Simulation summary

formula, space group, theory, result
Li5Sn2, R-3m, r2SCAN, electronic DOS at the Fermi energy 0.15 per eV per atom
Ca2Zn4Al3, "Cmce, #64", r2SCAN, electronic DOS at the Fermi energy 0.34 per eV per atom
LaCu3S3, "P-31m, #162", r2SCAN, number of electrons in occupied 5d states per La atom 2.0; number of electrons in occupied 4f states per La atom 0.3; centre of gravity of the occupied La 4f states with respect to the top of the valence band -1.89 eV; number of electrons in occupied 3d states per Cu atom 9.7; centre of gravity of the occupied Cu 3d states with respect to the top of the valence band -2.18 eV; number of electrons in occupied 3p states per S atom 4.8
YbMnO3, P63cm, r²SCAN+U, number of electrons in occupied 5d states per Yb atom 1.2; centre of gravity of the occupied Yb 5d states with respect to the top of the valence band -3.58 eV; number of electrons in occupied 4f states per Yb atom 13; centre of gravity of the occupied Yb 4f states with respect to the top of the valence band -1.43 eV; number of electrons in occupied 3d states per Mn atom 4.9; centre of gravity of the occupied Mn 3d states with respect to the top of the valence band -3.22 eV
CaScAg6, C2/m, r2SCAN, electronic DOS at the Fermi energy 0.47 per eV per atom
Zr3Nb2Ir3, P63/mcm, r2SCAN, 4d-projected local density of states at the Fermi level per eV per zirconium atom 0.76; 4d-projected local density of states at the Fermi level per eV per niobium atom 0.98; 5d-projected local density of states at the Fermi level per eV per iridium atom 0.31
Na2NbF7, "C2/c, #15", r²SCAN shifted to the HSE06 gap, "refractive index at 589 nm at 25° to the c axis 1.51; n (E ∥ b, λ = 589 nm) 1.52; refractive index at 589 nm for light polarized at 61° to a 1.53"
Ho3CuSnS7, "P63, #173", r2SCAN, number of electrons in occupied 3p states per S atom 4.7; centre of gravity of the occupied S 3p states with respect to the top of the valence band -2.71 eV
ScCr6P4, "P-6m2, #187", r2SCAN, EFG Vzz (Sc) -0.70 ×10²¹ V/m²; asymmetry parameter η of the Sc EFG tensor 0.76; magnitude of the Sc quadrupole coupling constant 3.71 MHz; highest nuclear quadrupole resonance frequency of scandium 0.746 MHz
KNF6, "R-3m, #166", r2SCAN, m*_DOS (electrons) 1.5 m0; 300 K effective density of conduction-band states NC 4.6e+19 cm^-3; energy of the next conduction band above the lowest one 3.75 eV; mh 6.6 m0; mh* (DOS) 16 m0; valence-band effective DOS at 300 K 1.6e+21 cm^-3
Sc5Mg2Cu2In, "P4/mbm, #127", r2SCAN, number of electrons in occupied 5p states per In atom 3.0; occupied In 5p band center relative to the Fermi level -1.95 eV
La6CoPd2, "P21/c, #14", r2SCAN, 5d-projected local density of states at the Fermi level per eV per lanthanum atom 1.12; 4f-projected local density of states at the Fermi level per eV per lanthanum atom 0.11; 3d-projected local density of states at the Fermi level per eV per cobalt atom 0.40; 4d-projected local density of states at the Fermi level per eV per palladium atom 0.099